{"compound": "Hg6CdCaS8", "space_group": "P-42m, tetragonal", "system": "pressure: 2 GPa", "method": "PBE", "volume [Å³ per atom]": 26}
{"compound": "ZnB2ZrO6", "space_group": "R-3, rhombohedral", "method": "PBE", "density [g/cm³]": 4.438, "mean distance to the nearest neighbour [Å]": 1.539, "lattice constant a [Å]": 4.813, "lattice constant c [Å]": 15.35, "mean distance from the Zn site to its 6 nearest neighbours [Å]": 2.171}
{"compound": "Ga2In2Se3Te", "space_group": "P3m1, trigonal", "method": "r2SCAN+D3(BJ)", "mean electron effective mass [electron masses]": 0.13}
{"compound": "platinum diselenide", "system": "sheet, same cell size and shape as PtS2", "method": "PET-MAD-S 1.6+D3(BJ) (machine-learned potential)", "remark": "without LO-TO splitting", "highest zone-center phonon frequency [cm⁻¹]": 229}